| Compound | Symmetry | Functional | Remark | Result |
|---|---|---|---|---|
| YOBr on MoO3 | - | r2SCAN+rVV10 with HSE06 band edges | - | electron barrier from the lower sheet into the upper 4.50 eV |
| trigonal Se (10-10)/tetragonal BaTiO3 (110) | - | r2SCAN+rVV10 | - | work of separation 0.325 J/m²; shortest distance across 2.57 Å; interface dipole -0.0343 eV |
| tetragonal CrO2 (100)/orthorhombic BaTiO3 (100) | - | r2SCAN+rVV10 | - | shortest distance across 1.79 Å; interface dipole 1.24 eV |
| rhombohedral LaAlO3 (10-14)/orthorhombic YScO3 (100) heterojunction | - | r2SCAN+rVV10 with HSE06 band edges | - | valence offset (film less substrate) -0.0704 eV; conduction offset (film less substrate) -1.13 eV |
| a-SiO2/a-HfO2 heterostructure with a ternary oxide interlayer of 75 cation% Al and 25 cation% U | - | r2SCAN meta-GGA | a learned potential made the glass | threshold shift 0.142 V; added thickness 2.49 Å; energy per cation from its crystalline oxide 0.405 eV |
| cubic YPd3 (111)/hexagonal Hf (0001) | - | r2SCAN+rVV10 | - | work of separation 3.86 J/m²; shortest distance across 2.58 Å; contact potential -0.482 eV |
| 1L-WS2 on a Cd (0001) electrode | - | r2SCAN+rVV10 with HSE06 band edges | this method failed a lab check: a barrier's change between two contacts, against spectra | electron barrier 0.307 eV; hole barrier 1.76 eV |
| SmCrO4 | I41/amd | r2SCAN meta-GGA | 4f moments left out; the magnetic order is undecided | largest atomic moment 0.76 μB; magnetisation 0.14 T; size of the spin polarisation at Fermi level 100 %; lead of parallel spins over the best other order 1 meV per magnetic atom |